gas-phase dissociation NbCl4(OiPr) → NbCl3(OiPr) + Cl; PBE0-D3(BJ)//ωB97X-D3(BJ) (remark: not checked against measurements); ΔE$_{diss}$(0 K) 3.21 eV
gas-phase dissociation SbCl2(NEtMe) → SbCl(NEtMe) + Cl; PBE0-D3(BJ)//ωB97X-D3(BJ) (remark: not checked against measurements); ΔE$_{diss}$(0 K) 3.49 eV
gas-phase dissociation As(NH2)(OtBu)2 → As(OtBu)2 + NH2; B2GP-PLYP-D3(BJ)//ωB97X-D3(BJ) (remark: not checked against measurements); ΔE$_{diss}$(0 K) 3.04 eV
gas-phase dissociation Ru(NH2)(hfac)(CO)2 → Ru(NH2)(hfac)(CO) + CO, hfac: hexafluoroacetylacetonato; PBE0-D3(BJ)//ωB97X-D3(BJ) (remark: not checked against measurements; a ground state's spin is unsure); ΔE$_{diss}$(0 K) 1.58 eV
the gas-phase dissociation V(O)Et3 → V(O)Et2 + C2H5; PBE0-D3(BJ)//ωB97X-D3(BJ) (remark: not checked against measurements); ΔE$_{diss}$(0 K) 1.93 eV
gas-phase dissociation AsCl2(OiPr) → AsCl2 + OiPr; CCSD(T)//ωB97X-D3(BJ) (remark: not checked against measurements); ΔE$_{diss}$(0 K) 3.39 eV
TiF$_3$(C$_2$H$_4$) + F channel of gas-phase TiF$_4$(C$_2$H$_4$) dissociation; CCSD(T)//ωB97X-D3(BJ) (remark: not checked against measurements; some of this molecule's thresholds have a large triples correction); ΔE$_{diss}$(0 K) 5.37 eV
gas-phase dissociation ZnMe(iBu) → Zn(iBu) + CH3; CCSD(T)//ωB97X-D3(BJ) (remark: not checked against measurements); ΔE$_{diss}$(0 K) 3.16 eV